Computed values

DFT-PBE run on Al9CuAgIr in P4mm finished: mean density of states in a window of roughly ±0.4 eV centred on E_F = 0.327 states/eV per atom
DFT-r2SCAN run on spinel LiTi2O4 in Fd-3m, Cl substituting for O, 6.25% Cl finished: mean density of states in a window of roughly ±0.4 eV centred on E_F = 0.399 states/eV per atom
DFT-r2SCAN run on Ir4CuFeSe8 in F-43m, neutral Fe on the Ir site, cell size N_atoms = 28 (remark: not the ground state) finished: mean density of states in a window of roughly ±0.4 eV centred on E_F = 0.419 states/eV per atom, spin polarization ratio near the Fermi energy = -7.31 %, total magnetic moment per cell = 10.83 μB, maximum local spin moment = 3.352 μB
DFT-PBE run on FeMnV2 in P4/mmm, Cr substituting for Fe, doped with 12.5% chromium finished: mean density of states in a window of roughly ±0.4 eV centred on E_F = 0.829 states/eV per atom, spin polarization ratio near the Fermi energy = 26.81 %, total magnetic moment per cell = 3.374 μB, maximum local spin moment = 0.812 μB
DFT-PBEsol run on La2Sb in I4/mmm, Pb substituting for Sb, 1/10 substitution finished: mean density of states in a window of roughly ±0.4 eV centred on E_F = 1.178 states/eV per atom
revPBE run on TiPtSi2 in Pmn21 finished: mean density of states in a window of roughly ±0.4 eV centred on E_F = 0.418 states/eV per atom
PW91 run on TaP in P-6m2, Te substituting for P, under -1.2% of biaxial strain in the (0001) plane, 25% Te finished: mean density of states in a window of roughly ±0.4 eV centred on E_F = 0.338 states/eV per atom
DFT-r2SCAN run on InLi4Na2Sb in R-3m finished: mean density of states in a window of roughly ±0.4 eV centred on E_F = 0.313 states/eV per atom
LAK run on delta-WN, Nb substituting for W, 1/18 substitution finished: mean density of states in a window of roughly ±0.4 eV centred on E_F = 0.502 states/eV per atom
DFT-PBEsol run on Hf6CN3 in Pm finished: mean density of states in a window of roughly ±0.4 eV centred on E_F = 0.458 states/eV per atom
DFT-PBEsol run on RuVTiC in P-3m1, B substituting for C (next to 6 Ti), 1/8 substitution finished: mean density of states in a window of roughly ±0.4 eV centred on E_F = 0.699 states/eV per atom
optB88-vdW run on SiC in P6_3/mmc, neutral vacancy on the Si sublattice, cell size N_atoms = 48 (remark: doubtful) finished: mean density of states in a window of roughly ±0.4 eV centred on E_F = 0.223 states/eV per atom
rev-vdW-DF2 run on MoWNb2Se8 in Pmm2, neutral He interstitial, cell size N_atoms = 24 finished: mean density of states in a window of roughly ±0.4 eV centred on E_F = 0.506 states/eV per atom
DFT-PBE run on LiFeAs in P4/nmm finished: mean density of states in a window of roughly ±0.4 eV centred on E_F = 0.625 states/eV per atom, spin polarization ratio near the Fermi energy = -30.91 %, maximum local spin moment = 0.382 μB
DFT-PBEsol run on Ga3AsSb2 in P3m1, P substituting for Sb (site 2 of 2), 1/8 substitution finished: mean density of states in a window of roughly ±0.4 eV centred on E_F = 0.046 states/eV per atom
revPBE run on ordered PdGe0.25Si0.75 in Pm, at a (010) biaxial strain of -3%, indices referred to the ordered structure's axes finished: mean density of states in a window of roughly ±0.4 eV centred on E_F = 0.266 states/eV per atom
vdW-DF-cx run on Hf3CN2 in P-3m1 finished: mean density of states in a window of roughly ±0.4 eV centred on E_F = 0.277 states/eV per atom
GFN1-xTB (tight binding) run on GeSi4C4Sn in P3m1 finished: mean density of states in a window of roughly ±0.4 eV centred on E_F = 0.149 states/eV per atom
PBE+SOC run on TaSTe in P-6m2, N substituting for S, doped with 25% nitrogen finished: mean density of states in a window of roughly ±0.4 eV centred on E_F = 0.652 states/eV per atom
SCAN run on HfTi2CN2 in P3m1 finished: mean density of states in a window of roughly ±0.4 eV centred on E_F = 0.337 states/eV per atom
DFT-r2SCAN run on InPdLu in P31m finished: mean density of states in a window of roughly ±0.4 eV centred on E_F = 0.543 states/eV per atom
PBE+D3(BJ) run on ScSbSeTe2 in R3m, Cl substituting for Te (next to 3 Sc), doped with 25% chlorine finished: mean density of states in a window of roughly ±0.4 eV centred on E_F = 0.451 states/eV per atom
DFT-PBE run on rutile VO2 in P4_2/mnm, neutral B interstitial, cell size N_atoms = 24 finished: mean density of states in a window of roughly ±0.4 eV centred on E_F = 0.379 states/eV per atom, spin polarization ratio near the Fermi energy = 82.78 %, total magnetic moment per cell = 11 μB, maximum local spin moment = 1.411 μB
DFT-r2SCAN run on Ti2Ta2NbVSi12 in C2 finished: mean density of states in a window of roughly ±0.4 eV centred on E_F = 0.274 states/eV per atom, energy of mixing ΔE_mix (reference states: TiTaVSi6 and TiTaNbSi6, both in space group P2) = 1.834 meV/atom
r²SCAN+SOC run on Bi3Sn3Th2 in R-3m, Pb substituting for Sn, 1/12 substitution finished: mean density of states in a window of roughly ±0.4 eV centred on E_F = 0.587 states/eV per atom
DFT-PBEsol run on C11b WSi2, Mo substituting for W, biaxial ε_∥ = -1.2% on (001), doping level 1/9 finished: mean density of states in a window of roughly ±0.4 eV centred on E_F = 0.133 states/eV per atom
DFT-PBEsol run on A15 IrV3 in Pm-3n, Ni substituting for Ir, doped with 25% nickel finished: mean density of states in a window of roughly ±0.4 eV centred on E_F = 0.925 states/eV per atom
DFT (LDA) run on TiZrHfN3 in I4mm, O substituting for N (next to 4 Hf, 1 Ti and 1 Zr), doped with 16.7% oxygen finished: mean density of states in a window of roughly ±0.4 eV centred on E_F = 0.376 states/eV per atom
DFT-PBE run on AlCo4SiO8 in F-43m finished: mean density of states in a window of roughly ±0.4 eV centred on E_F = 0.587 states/eV per atom, spin polarization ratio near the Fermi energy = -88.35 %, frequency of the highest optical mode at Γ in the computed cell = 756.1 cm⁻¹, maximum local spin moment = 2.614 μB, energy of mixing ΔE_mix (reference states: Co2AlO4 and Co2SiO4, both in space group Fd-3m) = -1.874 meV/atom
DFT-r2SCAN run on NiAs-type CrTe in P63/mmc, (11-20) surface, 8.1 Å film finished: mean density of states in a window of roughly ±0.4 eV centred on E_F = 0.362 states/eV per atom, spin polarization ratio near the Fermi energy = 84.19 %, maximum local spin moment = 3.710 μB
rev-vdW-DF2 run on Al3CuPtTi in Amm2, Zn substituting for Cu, doped with 16.7% zinc finished: mean density of states in a window of roughly ±0.4 eV centred on E_F = 0.480 states/eV per atom
DFT-PBEsol run on α-Fe, Ni at a substitutional site, 1/32 substitution finished: mean density of states in a window of roughly ±0.4 eV centred on E_F = 0.975 states/eV per atom, spin polarization ratio near the Fermi energy = 22.89 %, maximum local spin moment = 2.201 μB